First-principles data

Within SevenNet-0 (machine-learned potential), CuAgSi4As6 (Cm) is found to have a volume of 22.0 Å³/atom.

LaSH (P-6m2) (at 6 GPa) was studied in GGA-PBEsol, where its volume equals 16.5 Å³/atom.